{"compound": "tetragonal LiCuGa₂Se₄", "space_group": "I4̄", "system": "-0.75% axial strain in the [110] direction", "method": "r²SCAN", "ε(0)": 9.6}
{"compound": "orthorhombic ordered Zn₀.₂₅Cd₀.₇₅O", "space_group": "Pmmm", "method": "r²SCAN", "crystallographic density Dx [g/cm^3]": 7.908, "average nearest-neighbor distance [angstrom]": 2.252, "lattice constant a [angstrom]": 3.233, "unit-cell edge length b [angstrom]": 4.635, "c-axis length [angstrom]": 6.540, "average of the 6 shortest interatomic distances from the Zn site [angstrom]": 2.233}
{"compound": "tetragonal Sc₂FeCuCo₄C₂", "space_group": "I4/mmm", "method": "GGA-PBEsol", "wavenumber of the lowest-lying optical phonon at the Brillouin zone centre (negative if imaginary) [cm⁻¹]": 77.11}
{"compound": "hexagonal ordered Si₀.₅Sn₀.₅", "space_group": "P6̄m2", "method": "GFN1-xTB (tight binding)", "volume [Å^3/atom]": 27.2}